Simulation summary

According to r2SCAN, ZrNi2Si2 [I4/mmm] has a formation energy of -0.85 eV/atom.

According to r2SCAN, Cd2HfAlPd4 [P4/mmm] (1 + 1 superlattice) has a calculated band gap of 0.00 eV.